At the HSE level, La3VO7 (space group Cm) shows a computed E_gap of 3.89 eV.